DFT results

compound & symmetry & case & theory & remark & specific surface energy [J/m2] \\
\hline
Hf$_3$Ba$_8$Sb$_4$O$_{24}$(111) & Cmmm & - & r2SCAN & - & 1.15 \\
Rh$_4$Tm$_3$Ge$_{13}$(100) & Pm$\bar{3}$n & - & r2SCAN & - & 1.08 \\
Hf$_8$C$_3$N$_4$(010) & C2/m & - & r2SCAN & - & 1.80 \\
AlNi$_7$P(100) & Pmmm & non-spin-polarized & LDA & - & 2.55 \\
Al$_3$RuLu$_2$(20$\bar{2}$1) & P6$_3$/mmc & - & r2SCAN & - & 1.71 \\
AlGaTi$_2$(110) & P4/mmm & - & r2SCAN & - & 1.70 \\
Y$_5$SiSe$_4$(011) & Immm & - & r2SCAN & - & 0.84 \\
ReHfCsN$_4$(0001) & R$\bar{3}$m & - & r2SCAN+rVV10 & - & 0.21 \\
Nb$_4$MgLi$_2$O$_8$(001) & P2/m & - & r2SCAN & may be polar & 1.97 \\
CuScSb(01$\bar{1}$3) & P3m1 & - & r2SCAN & - & 0.93 \\
Ta2NiRu & Cmcm & (111) surface & r2SCAN & - & 2.55 \\
W$_3$Ge(001) & P4/nmm & - & r2SCAN & - & 1.21 \\
Ir$_5$Co$_3$Sc$_8$Ba$_2$(001) & I4/mmm & - & r2SCAN & - & 0.18 \\
RuRh$_6$Te$_8$(20$\bar{2}$1) & P$\bar{3}$m1 & - & r2SCAN+rVV10 & - & 0.82 \\
CuY$_2$LiSe$_4$(001) & Pmn2$_1$ & - & r2SCAN & - & 0.42 \\
rosiaite-type strontium metaantimonate(0001) & - & alternative slab cut & r2SCAN & may be polar & 2.20 \\
CdMgSi$_2$P$_4$(100) & Pc & - & r2SCAN+rVV10 & - & 0.87 \\
GaCo$_3$Ta$_2$(0001) & P6$_3$/mmc & - & r2SCAN & - & 2.45 \\
BeZnSe$_2$(130) & Pmc2$_1$ & - & r2SCAN & - & 0.41 \\
Mo$_3$Na$_2$Se$_4$(010) & P$\bar{1}$ & - & r2SCAN & may be polar & 0.53 \\
CaSrBaLi$_4$Si$_2$N$_6$(110) & C2 & - & r2SCAN & - & 1.06 \\
tetragonal SiS2 & I-42d & (101) surface & r2SCAN+rVV10 & - & 0.89 \\
Ta$_3$Mn$_2$S$_6$(001) & C222$_1$ & - & r2SCAN+rVV10 & - & 0.89 \\
TaNaCs$_2$Se$_4$(011) & Fddd & - & r2SCAN+rVV10 & - & 0.17 \\